Calculated properties

At the MACE-MPA-0 (machine-learned potential) level, tetragonal YCoRuGe2 in I-4m2 shows an elastic stiffness constant C44 of 56.41 GPa, a Voigt-Reuss-Hill Poisson ratio ν_VRH of 0.306, an isotropic aggregate V_P of 5.040 km/s, a polycrystalline shear wave velocity of 2.666 km/s and a Debye temperature Θ_D from the average sound velocity of 344.6 K.